Simulation summary

r²SCAN+rVV10 predicts that the clean Ag(100) surface after uptake of 18.1 Cl atoms/nm² (surface area of 1.33 nm² per cell) (remark: a rebuilt layer, which a real surface needn't reach; from a provisional projection) has an average ICOHP of the intact Ag–Ag back bonds before surface modification, for a lifted surface Ag that binds 4 added Cl of -0.77 eV and an ICOHP_avg of the unbroken back bonds to Ag following modification (raised surface Ag bearing 4 added Cl) of -0.34 eV.